{"formula": "Cs11La13N2S23", "sg": "Pm", "xc": "HSE06", "computed bandgap [eV]": 1.97}
{"formula": "orthorhombic ordered CdSe0.25S0.75", "sg": "Pmn2_1, orthorhombic", "xc": "HSE06", "computed bandgap [eV]": 2.01}
{"formula": "orthorhombic N2 Si2 Te1", "sg": "Cmc2_1, orthorhombic", "xc": "HSE06", "computed bandgap [eV]": 2.00}
{"formula": "triclinic C3 Ca20 O42 Si8", "sg": "P1, triclinic", "xc": "HSE06", "computed bandgap [eV]": 5.12}
{"formula": "pyrochlore indium germanate", "lab value": "In2Ge2O7 (C2/m): band gap = 4.43 eV", "xc": "r2SCAN", "computed bandgap [eV]": 2.07}
{"formula": "monoclinic Cs1 Mo2 Rb1 Sb3 Se3 Tc3 W1", "sg": "P2_1/m, monoclinic", "xc": "HSEsol", "computed bandgap [eV]": 0.45}
{"formula": "trigonal Mg1 O6 Pa2", "sg": "P-31m, trigonal", "xc": "HSE06", "computed bandgap [eV]": 4.79}
{"formula": "GdYBi16As6Te18", "sg": "P1", "xc": "HSE06", "computed bandgap [eV]": 0.52}